Relaxed structures from a DFT study of the reaction (CH3)3CNH2* + O* → CH3C(CH2)(CH3)NH2* + OH* on Mo(110) precovered with 10.7 O per nm²

They can include metastable forms and reference structures, such as a clean host or a free molecule. Learned potentials proposed many of the starting structures, and made any amorphous part.

A slab (Mo64O12), relaxed in rev-vdW-DF2 with the first 32 atoms held:
76
Lattice="10.9074 0 0 -3.6358 10.2836 0 0 0 25" pbc="T T F"
Mo 0 0 6
Mo 2.727 0 6
Mo 5.454 0 6
Mo 8.181 0 6
Mo -0.909 2.571 6
Mo 1.818 2.571 6
Mo 4.545 2.571 6
Mo 7.272 2.571 6
Mo -1.818 5.142 6
Mo 0.909 5.142 6
Mo 3.636 5.142 6
Mo 6.363 5.142 6
Mo -2.727 7.713 6
Mo 0 7.713 6
Mo 2.727 7.713 6
Mo 5.454 7.713 6
Mo 0.909 1.285 8.226
Mo 3.636 1.285 8.226
Mo 6.363 1.285 8.226
Mo 9.089 1.285 8.226
Mo 0 3.856 8.226
Mo 2.727 3.856 8.226
Mo 5.454 3.856 8.226
Mo 8.181 3.856 8.226
Mo -0.909 6.427 8.226
Mo 1.818 6.427 8.226
Mo 4.545 6.427 8.226
Mo 7.272 6.427 8.226
Mo -1.818 8.998 8.226
Mo 0.909 8.998 8.226
Mo 3.636 8.998 8.226
Mo 6.363 8.998 8.226
Mo 4.573 2.537 10.429
Mo 1.82 2.579 10.446
Mo 3.636 5.135 10.448
Mo -0.881 10.275 10.449
Mo 8.182 0 10.477
Mo -0.891 2.565 10.484
Mo 7.285 2.552 10.479
Mo -1.781 5.105 10.488
Mo 0.937 5.13 10.47
Mo 6.375 5.121 10.481
Mo -2.694 7.692 10.495
Mo 0.048 7.689 10.474
Mo 2.725 7.717 10.47
Mo 5.469 7.709 10.481
Mo -3.617 10.279 10.464
Mo 1.844 10.269 10.458
Mo 0.964 1.126 12.628
Mo 3.618 1.283 12.573
Mo 2.824 3.791 12.555
Mo 4.621 6.466 12.64
Mo -1.767 8.877 12.649
Mo 9.135 1.187 12.72
Mo 8.275 3.784 12.719
Mo 5.487 3.919 12.67
Mo -0.798 6.281 12.706
Mo 7.402 6.363 12.734
Mo 6.42 8.935 12.741
Mo 0.924 8.994 12.724
Mo 3.702 9.024 12.719
Mo 6.352 1.332 12.75
Mo 0.094 3.713 12.801
Mo 2.005 6.428 12.791
O 1.502 4.751 13.819
O -0.448 7.942 13.843
O 10.534 0.299 13.889
O 4.852 0.41 13.853
O 7.685 0.38 13.921
O 9.63 2.838 13.907
O 6.765 2.983 13.886
O 8.725 5.421 13.91
O 5.898 5.533 13.859
O 2.277 8.036 13.901
O 4.993 8.037 13.897
O 7.776 8.021 13.897
